DFT results

crystal, space group, system, functional, remark, result
Pt3Pd3Si2Ge, P-6, -, MS2, -, DOS within ~0.4 eV of EF 0.186 states/eV per atom
vanadium tungsten nitride VW2N3, Amm2, -, PBE, -, DOS within ~0.4 eV of EF 0.502 states/eV per atom
Ti4Si3Ge, P2/m, -, RPBE, -, DOS within ~0.4 eV of EF 0.649 states/eV per atom
CaCu5-type Co5Gd, -, -, PBE, -, DOS within ~0.4 eV of EF 1.363 states/eV per atom; spin polarization ratio near the Fermi energy -69.19 %; largest local magnetic moment (spin contribution) 6.737 μB
Si3C, P-4m2, "P_C defect, 1/8 substitution", PBE, -, DOS within ~0.4 eV of EF 0.102 states/eV per atom
titanium silver zinc phosphide TiAgZn3P4, P-43m, "S_P defect, 1/16 substitution", LDA, doubtful, DOS within ~0.4 eV of EF 0.308 states/eV per atom
intermetallic TiNbAl6, C2/m, -, PBE, -, DOS within ~0.4 eV of EF 0.321 states/eV per atom
WTaSSe3, P3m1, -, r²SCAN, "doubtful: the average over energy may be far from the value at the Fermi level itself, and can even change the other way", DOS within ~0.4 eV of EF 0.342 states/eV per atom
intermetallic GaTi, R-3m, -, r²SCAN, -, DOS within ~0.4 eV of EF 1.013 states/eV per atom
tantalum tungsten silicide TaWSi4, C2/m, "Nb_W defect, 16.7% Nb doping", SCAN, -, DOS within ~0.4 eV of EF 0.240 states/eV per atom
hafnium zirconium carbide HfZrC2, Pmmn, "neutral V_Hf defect, 32-site supercell", LDA, -, DOS within ~0.4 eV of EF 0.255 states/eV per atom
Al3Ga3Pt2Pd2La2, P-3m1, -, PW91, -, DOS within ~0.4 eV of EF 0.424 states/eV per atom
intermetallic TaNbCo4, F-43m, "neutral V_Nb defect, 24-site supercell", PBEsol, -, DOS within ~0.4 eV of EF 1.430 states/eV per atom; spin polarization ratio near the Fermi energy -11.03 %
intermetallic Pd5Pt3, I4/mmm, -, SCAN, -, DOS within ~0.4 eV of EF 1.470 states/eV per atom
Ru4PdNi3Si4, Pm, "neutral Pd-on-Si antisite (next to 2 Ni, 2 Pd and 5 Ru), 24-atom cell", SCAN, -, DOS within ~0.4 eV of EF 0.754 states/eV per atom
pyrite PdSe2, -, "Rh_Pd defect, 1/8 substitution", vdW-DF-cx, -, DOS within ~0.4 eV of EF 0.564 states/eV per atom
palladium sulfide PdS2, Pbca, "Rh_Pd defect, 1/8 substitution", PBE+D3(BJ), -, DOS within ~0.4 eV of EF 0.588 states/eV per atom
intermetallic TiAgAl2, P4/mmm, "neutral V_Ag defect, 32-site supercell", RPBE, -, DOS within ~0.4 eV of EF 0.532 states/eV per atom
manganese sulfide MnS, Fm-3m, "Cr_Mn defect, 6.25% Cr doping", PBE, not the ground state, DOS within ~0.4 eV of EF 0.542 states/eV per atom; spin polarization ratio near the Fermi energy -17.93 %; total spin magnetic moment of the cell 68.41 μB; largest local magnetic moment (spin contribution) 4.171 μB
gold antimonide Au5Sb, R32, "Ge_Sb defect, 1/4 substitution", LDA, doubtful, DOS within ~0.4 eV of EF 0.291 states/eV per atom
hcp Pd, P63/mmc, -, PBEsol, -, DOS within ~0.4 eV of EF 1.889 states/eV per atom
Hf4Se3Te5, P3m1, -, vdW-DF-cx, -, DOS within ~0.4 eV of EF 0.241 states/eV per atom
Mo2Zr Laves phase, -, -, r²SCAN, -, DOS within ~0.4 eV of EF 0.572 states/eV per atom
Nb2MoN3, P-6m2, "S substituting for N (next to 3 Mo and 3 Nb), 1 in 12", LAK, -, DOS within ~0.4 eV of EF 0.325 states/eV per atom